DFT results

quartz (silicon(IV) oxide) (P3_221, trigonal), N_O–H_i complex, charge -1, spin 1/2, about C1 symmetry, nucleus: O with 2 Si at 1.60 to 1.62 Å, 3.63 Å from the atom with the most spin by HSE06 (remark: this charge is never the stable one) => p contribution to the site's PAW-sphere spin magnetisation 0.001 electrons